{"compound": "Co₅Si₃", "space_group": "Cmmm, orthorhombic", "system": "in the unit cell of Co₅Ge₃", "method": "PBEsol", "density of states N(E) averaged over approximately E_F ± 0.2 eV [states/eV per atom]": 0.646, "spin polarization near the Fermi level [%]": -3.06, "largest single-site spin moment (m_max) [μB]": 0.471, "E_MCA (positive: easy axis, negative: easy plane) [meV per atom]": 0.013, "magnetocrystalline anisotropy constant K (K > 0 for an easy axis) [MJ/m³]": 0.189, "μ_orb of the most magnetic element [μB]": 0.010}
{"compound": "Co₅Ni₃Pt₂", "space_group": "Amm2, orthorhombic", "method": "HSE06", "remark": "doubtful: it includes the strain energy of another functional's geometry", "E_f [eV per atom]": -0.18}
{"compound": "Li4RuO4", "space_group": "I4/m", "method": "PBEsol", "softest optical mode frequency at q = 0 (negative if unstable) [cm-1]": 181.5}
{"compound": "L10 NiPt", "method": "HSE06", "calculated VBM–CBM gap [eV]": 0.00, "experiment": "Pt0.5Ni0.5 (alloy, disordered fcc, Fm-3m): band gap = 0 eV (a metal, no gap)"}